Crystal, Symmetry, Functional, Volume per atom [Å³ per atom]
tetragonal Ag4CuAuV2Te8, "I-4m2, tetragonal", PBEsol, 29.3